Computed values

Si vacancy near the SiO2-covered polar faces of 4H-SiC, interface 1 (SiO2 on the silicon face, (0001), of 4H-SiC), 3.2 Å into the 4H-SiC by TASK (remark: one site in one model; the defect moves or rebonds away from this site; the same calculation in HSE06 missed its lab check) -> trap energy E_T − E_V for the +2/+1 transition, with E_V of 4H-SiC 0.89 eV, trap energy E_T − E_V for the +1/-1 transition, with E_V of 4H-SiC 1.16 eV